Computed values

crystal; case; theory; remark; result
monoclinic HfO2; W_Hf, q = +2, defect density 1×10²⁰ cm⁻³, without phonon-carrier scattering, orientational average; r2SCAN + T-matrix and Boltzmann transport; "this method missed its lab check on dopants that give free carriers; the defect's scattering is probably a little low; the change in the bonds probably reaches beyond the atoms calculated; the host's anharmonic force constants fit less well than usual"; "phononic thermal conductivity k_ph at 200 K 18.9 W/(m·K); phononic thermal conductivity k_ph at 400 K 8.97 W/(m·K); phononic thermal conductivity k_ph at 600 K 6.09 W/(m·K)"
Gd-doped monoclinic HfO2 (P21/c) with Gd on 6.25% of cation sites and charge-compensating vacancies on 1.56% of O sites; lattice-matched to the polar phase's (111) plane under -2% biaxial strain, own minimum-energy orientation, cation disorder from a single Hf30Gd2O63 SQS; r2SCAN; "not checked against measurements; the monoclinic phase is strongly distorted; 4f levels left out"; calculated bandgap energy (counting any defect levels) 4.56 eV